Computed values

formula	space group	system	theory	remark	classical migration barrier in the [010] direction (no zero-point correction) [eV]	Em along [010] (incl. r2SCAN ZPE) [eV]
RhSi	Pnma	I_i migration, resting state: I_Si + kicked-out Si	r2SCAN+rVV10 on rescaled r2SCAN geometries	not checked against measurements; the lowest interstitial has a host atom off its site, which may take a high barrier to reach; the small cell strains the interstitial, raising its energy; the small cell strains the saddle, raising its energy; a lower path may have been missed	2.95	2.94